(100)-oriented Al2 Au1 Ca1 Pt1 surface [P4/nmm], 6.4 Å thick film by DFT (PBEsol) (remark: doubtful) -> electron work function 4.00 eV
Cl1 I3 In4 [Cmmm], neutral I antisite on the Cl site (ICl), 32-atom supercell, referenced to the pure elements by hybrid DFT (HSE06) (remark: doubtful: it includes the strain energy of another functional's geometry) -> defect formation energy 0.46 eV
A15 Mo₃Ge [Pm3̄n], Pd atom occupying a Ge lattice site (PdGe), site fraction 1/8 by DFT-LDA -> N(E) within ~0.4 eV of EF 0.516 states/eV per atom
(110)-oriented C1 N3 Nb2 Ti2 surface [P4mm], 4.3 Å thick film by PET-OMat-S (machine-learned potential) -> surface energy σ 1.10 J/m^2
(112̄0)-oriented As2 In5 Sb3 surface [R3̄m], 8.2 Å thick film by DFT-LDA -> electron work function 4.66 eV
(010)-oriented As1 B4 P2 Sb1 surface [Cm], 8.4 Å thick film by DFT (r2SCAN) -> surface energy σ 1.50 J/m^2
Au3 Ba2 Sn1 Zn4 [P4̄m2], neutral C in an interstitial position (Cᵢ), 30-atom supercell, referenced to the pure elements by BEEF-vdW (remark: doubtful: it includes the strain energy of another functional's geometry) -> defect formation energy 2.75 eV
Ag2 Bi2 Cs3 Rb1 [Pm] by mBEEF (remark: doubtful: it includes the strain energy of another functional's geometry) -> ΔHf -0.43 eV/atom
K2PbSn2Se4 [C2/m], (010) surface, 6.2 Å film by r2SCAN+rVV10 -> VBM depth below vacuum 4.57 eV
Fe5 Ti4 Zr1 [P4/mmm] by r2SCAN+rVV10 -> N(E) within ~0.4 eV of EF 0.382 states/eV per atom
(100)-oriented Ge1 Ti3 surface [Cmcm], 9.0 Å thick film by DFT (r2SCAN) -> N(E) within ~0.2 eV of EF 1.097 states/eV per atom
AlB2-type YSi₂, Ca atom occupying an Y lattice site (CaY), site fraction 1/8 by MS-B86bl (remark: doubtful: it includes the strain energy of another functional's geometry) -> substitution energy E_sub 0.88 eV
B1 Mo1 [C2/c], Pt atom occupying a Mo lattice site (PtMo), site fraction 1/14 by DFT (PBEsol) -> substitution energy E_sub 1.99 eV
Co6 Mo1 Ni3 Ti2 [R3m], neutral Mo antisite on the Co site (MoCo) (next to 6 Co, 1 Mo, 2 Ni and 3 Ti), 36 atoms/cell by DFT-LDA -> N(E) within ~0.4 eV of EF 1.023 states/eV per atom
Ba2 Bi1 O6 Sb1 [R3̄], P atom occupying a Bi lattice site (PBi), site fraction 1/4 by HSEsol -> calculated largest spacing between adjacent energy levels near the Fermi level 2.163 eV, calculated energy of the lowest unoccupied state relative to the highest occupied state 2.163 eV
LaYAlGa [I-4m2] by DFT (PBEsol) -> N(E) within ~0.4 eV of EF 0.494 states/eV per atom, LaYAl₂–LaYGa₂ mixing energy (Fm3̄m endmembers as reference) 10.56 meV/atom
InGa3Se4 [Cm], sheet, 2 layers by SCAN+rVV10 (remark: doubtful) -> VBM depth below vacuum 5.90 eV
Cu1 La1 Ru1 Y1 [F4̄3m] by SevenNet-l3i5 (machine-learned potential) -> frequency of the lowest Γ-point optical mode (negative values denote imaginary frequencies) 71.63 1/cm
CoNiSi [Pnma], Cr substituting for Si, 1 in 8 by hybrid DFT (HSE06) (remark: doubtful: the average over energy may be far from the value at the Fermi level itself, and can even change the other way) -> N(E) within ~0.4 eV of EF 0.472 states/eV per atom
F5 Li2 Mo1 O1 [Cm], neutral F vacancy (VF) (site 2 of 3), 27 atoms/cell by CAM-B3LYP (remark: doubtful: differences from other cells or methods may come from unequal k-meshes, smearings or other settings) -> maximum spin magnetic moment on a single atom 0.961 Bohr magnetons
(001)-oriented Ag1 Al1 Cu2 surface [Pmmn], 14.0 Å thick film by vdW-DF-C09 -> N(E) within ~0.2 eV of EF 0.278 states/eV per atom
(100)-oriented K1 Ni2 P2 Sb2 surface [Immm], 15.7 Å thick film by DFT-LDA -> calculated E_gap 0.00 eV
Hf2 Ni1 Zr1 [P4/mmm], Pd atom occupying a Ni lattice site (PdNi), site fraction 1/8 by DFT (r2SCAN) -> N(E) within ~0.4 eV of EF 0.915 states/eV per atom
Cl4 W1 [C2/m], neutral W vacancy (VW), in the chlorine-rich limit, using a cell of 40 atoms by r2SCAN+rVV10 -> defect formation energy -1.17 eV
In1 La2 Pt3 Zn4 [P4̄m2], neutral Pt antisite on the Zn site (PtZn) (site 2 of 3), 30-atom supercell, referenced to the pure elements by hybrid DFT (HSE06) (remark: doubtful: it includes the strain energy of another functional's geometry) -> defect formation energy -0.19 eV
Gd1 Mg3 [Fm3̄m] by DFT (r2SCAN) (remark: not the ground state) -> N(E) within ~0.2 eV of EF 0.400 states/eV per atom, average electron speed at the Fermi level 6.413 10⁵ m/s, spin polarisation near the Fermi level 22.67 %, maximum spin magnetic moment on a single atom 7.293 Bohr magnetons
Au6Ag5Sn [C2/m], (010) surface, 8.7 Å film by vdW-DF-C09 (remark: doubtful: it includes the strain energy of another functional's geometry) -> surface energy σ 1.56 J/m^2
Pd1 Zn3 [I4/mmm] by hybrid DFT (HSE06) -> N(E) within ~0.4 eV of EF 0.188 states/eV per atom
Al6 Fe1 Ga2, (101̄0)-oriented slab, thickness: approx. 12 Å, indexing: ordered cell, substitution: Zr for outermost Al by DFT (PBEsol) -> N(E) within ~0.2 eV of EF 0.555 states/eV per atom, spin polarisation near the Fermi level -11.76 %, maximum spin magnetic moment on a single atom 0.794 Bohr magnetons
(100)-oriented Hf2 Ir1 Si2 surface [Immm], 5.6 Å thick film by TM -> calculated E_gap 0.00 eV
Ta2Pd [Fmmm], (100) surface, 12.7 Å film by MS0 (remark: doubtful: it includes the strain energy of another functional's geometry) -> surface energy σ 2.72 J/m^2
C3 N4 Zr7 [Cm], Si atom occupying a C lattice site (SiC) (site 2 of 3), site fraction 1/9 by DFT (PBEsol) -> N(E) within ~0.4 eV of EF 0.254 states/eV per atom